Formula & Symmetry & Theory & Formation energy from the elements [eV per atom] \\
\hline
BaMnPF & #129 & r2SCAN+rVV10 & -2.15 \\